DFT results

When the reaction O-H* + HfCl4 → O-HfCl3* + HCl on amino-functionalized HfO2(001) (monoclinic phase, μ-NH2 coverage 3.8/nm², μ-OH coverage 3.8/nm²) (10 Pa gas pressure, 1.06 nm² cell) is calculated with transition-state theory on r²SCAN+rVV10 (remark: this method missed its lab check on sticking probabilities; the slab has a lower form), the log10 of the net rate per site in s⁻¹, ignoring competing reactions (150 °C) is 0.2, the log10 of the net rate per site in s⁻¹, ignoring competing reactions (250 °C) is 2.6, the log10 of the net rate per site in s⁻¹, ignoring competing reactions (350 °C) is 3.8 and the log10 of the net rate per site in s⁻¹, ignoring competing reactions (450 °C) is 4.0.